Simulation summary

Compound; Theory; Remark; Shortest interatomic distance to Al at the equilibrium adsorption site (lowest in energy) [Å]; Adatom z coordinate at its ground-state site, with the clean surface's topmost atom at z = 0 [Å]; Adatom local spin magnetic moment, magnitude, by Hirshfeld analysis at the energetically most favorable site [μ_B]
single Pt atom adsorbed on Al(100); r2SCAN+rVV10; the adatom is partly embedded, or the surface buckles under it; 2.37; -0.10; 0.00